Calculated properties

DFT (r2SCAN) gives LaNiIn$_4$ (Pmma) a wavelength (dip in reflectance) of 460 nm and a reflectance (dip in reflectance) of 57 %.

DFT (r2SCAN) gives RbOH·H$_2$O (Cmc2$_1$) a field gradient Vzz (Rb) of 1.73 ×10²¹ V/m², a field gradient's asymmetry (Rb) of 0.13, a quadrupole coupling size (Rb) of 5.57 MHz and a highest NQR line (Rb) of 2.80 MHz.

r2SCAN+U shifted to the HSE06 gap predicts that CaCr(PO4)2 (C2/m) has a refractive index at long wavelengths of 2.05, an electronic permittivity of 4.21, a refractive index at 589 nm of 2.22, a birefringence at long wavelengths of 0.445, a birefringence at 589 nm of 0.939 and an onset of direct absorption at 1 per μm of 1.79 eV.

DFT (r2SCAN) predicts that Ag5F (Cm) has an interband ε2 (3 eV) of 4.2 and an interband ε2 (5 eV) of 3.7.

DFT (r2SCAN) gives Ni$_9$Ga$_2$Al (P4/mmm) a states at the Fermi level of 0.51 per eV per atom.

DFT (r2SCAN) predicts that NaGa3O2F6 (P-3m1) has an energy above hull of 39 meV/atom, a cohesive energy of 4.39 eV/atom and a density of 4.18 g/cm³.

DFT (r2SCAN) predicts that Ta$_2$V$_3$Sn (P6$_3$/mmc) has an elastic constant (C11) of 237 GPa, an elastic constant (C12) of 140 GPa, an elastic constant (C13) of 156 GPa, an elastic constant (C33) of 326 GPa and an elastic constant (C44) of 42.2 GPa.

r2SCAN+U+rVV10 predicts that CsDyMnBr6 (P312) (remark: 4f levels left out) has a theoretical least direct gap of 4.14 eV.

DFT (r2SCAN) predicts that Ti$_3$Rh$_3$Ge$_2$Si (P-62m) has a formation energy of -0.9 eV per atom.

DFT (r2SCAN) predicts that Zr3CoC (Cmcm) has a net magnetic moment of 0.0 μB per atom.

DFT (r2SCAN) gives Sc$_5$Co$_4$In (P4/mmm) an interband ε2 (0.5 eV) of 30, an interband ε2 (0.75 eV) of 31, an interband ε2 (1 eV) of 20, an interband ε2 (1.25 eV) of 16, an interband ε2 (1.5 eV) of 17 and an interband ε2 (2 eV) of 15.

DFT (r2SCAN) predicts that Sc$_4$CoTe (P2$_1$/m) has an electrons per atom (filled shells, Sc 3d) of 2.0, a band centre from the Fermi level (filled shells, Sc 3d) of -1.45 eV, an electrons per atom (filled shells, Co 3d) of 7.9, a band centre from the Fermi level (filled shells, Co 3d) of -1.80 eV, an electrons per atom (filled shells, Te 5s) of 1.7 and a band centre from the Fermi level (filled shells, Te 5s) of -12.76 eV.

DFT (r2SCAN) predicts that Mg2AlGe (P21/m) has a plasma frequency of 4.64 eV, a rms Fermi velocity of 8.72 ×10⁵ m/s, a resistivity times mean free path of 21.4 ×10⁻¹⁶ Ω m², a lowest plasma frequency of 3.44 eV, a highest plasma frequency of 5.43 eV and a resistivity times mean free path along best axis of 16.3 ×10⁻¹⁶ Ω m².

DFT (r2SCAN) predicts that CrFe3Rh12 (P4/mmm) has an electrons per atom (filled shells, Cr 3d) of 4.9, a band centre from the Fermi level (filled shells, Cr 3d) of -2.34 eV, an electrons per atom (filled shells, Fe 3d) of 6.4, a band centre from the Fermi level (filled shells, Fe 3d) of -3.55 eV, an electrons per atom (filled shells, Rh 4d) of 8.2 and a band centre from the Fermi level (filled shells, Rh 4d) of -2.88 eV.

r2SCAN+rVV10 predicts that germanium monosulfide (GeS) (P3m1) has a bulk modulus of 26 GPa. In the lab, GeS (alpha-SnS type, Pnma) shows a bulk modulus of 40.7 GPa.

hybrid DFT (HSE06) predicts that EuRhF$_6$ (Fm-3m) has a theoretical band gap of 2.3 eV.